Computed values

α-cristobalite SiO2(101) slab bearing 4.9 single silanols (≡Si-OH) per square nanometer of surface, band of the symmetric Mo-Cl stretch of Cl bonded to Mo (mixed with the Mo-S stretch of SH bonded to Mo; one mode per cell) at the reacting site after the step O-MoCl4* + H2S → O-MoCl3(SH)* + HCl (earlier: MoCl5 binds at O-H and loses Cl as HCl), cell covering 1.6 square nanometres by r2SCAN+rVV10 (remark: not checked against measurements; the product may have lower forms) -> infrared intensity (per cell, field normal to the surface) 15 km/mol